Calculated properties

formula  space group  system  functional  remark  result
orthorhombic AlKSeTe  I212121  -  PBEsol  -  static dielectric constant κ 9.7
hexagonal RuB  P-6m2  vanadium dopant on a Ru site, 1 in 18  HSE06  -  density of states N(E) averaged over approximately EF ± 0.4 eV 0.256 states/eV per atom
monoclinic IrBa6O2  C2/m  -  HSE06  -  calculated E_gap 0.00 eV
monoclinic ordered Mg0.625Zn0.375  C2/m  Ga dopant on a Zn site (next to 8 Mg and 4 Zn), 1 in 12  optB88-vdW  -  density of states N(E) averaged over approximately EF ± 0.4 eV 0.312 states/eV per atom
rhombohedral LaCaAsSe  R3m  -  r2SCAN+SOC  -  conduction-band effective mass 0.36 m_e
orthorhombic Mg4Ba4As3PO2  Amm2  -  GAM  -  E_f -0.96 eV per atom
tetragonal Al2Zn2Sm (1 0 0) surface  I4/mmm  4.1 Å film  PBEsol  not the ground state  avg. NN distance rNN 2.615 Å; vertical distance between the film's topmost and bottommost nuclei 2.311 Å; minimum interatomic distance 2.453 Å
hexagonal ordered NbS0.5Se1.5  P-6m2  neutral Se vacancy (site 3 of 3), 36-atom cell  r2SCAN+D3(BJ)  -  density of states N(E) averaged over approximately EF ± 0.4 eV 0.685 states/eV per atom
ZrNbMoN3  P-3m1  neutral H interstitial, 48-atom cell  r²SCAN  -  density of states N(E) averaged over approximately EF ± 0.4 eV 0.368 states/eV per atom
tetragonal Ru2LaBaGe2  P4mm  neutral antisite Ru on the Ge sublattice (site 1 of 2), 24-atom cell, from the pure elements  PBEsol  -  ΔEf 2.97 eV
W2Ir3Zn  P4/mmm  neutral W-on-Zn antisite, 24-atom cell  optPBE-vdW  -  density of states N(E) averaged over approximately EF ± 0.4 eV 0.433 states/eV per atom
wurtzite InSb  -  Te dopant on an In site, 25% Te  HSE06  -  calculated E_LUMO − E_HOMO 0.000 eV
tetragonal PdCo2Si2  P4/mbm  -  r2SCAN-L  -  density of states N(E) averaged over approximately EF ± 0.2 eV 0.545 states/eV per atom
LaPd4Al2  I4/mmm  -  PET-OMat-S (machine-learned potential)  -  E_f -0.85 eV per atom
rock-salt AgF (0 0 1) surface  Fm-3m  9.8 Å film  r²SCAN  -  conduction band minimum below the vacuum level 6.03 eV
trigonal Ni3Ru5  P3m1  Cu dopant on a Ru site (site 2 of 5), 20% Cu  PBEsol+SOC  -  density of states N(E) averaged over approximately EF ± 0.4 eV 1.272 states/eV per atom; total magnetic moment per cell 0.755 μB; max. atomic spin moment ms 0.398 μB; highest atom-resolved orbital moment mL in absolute value 0.044 μB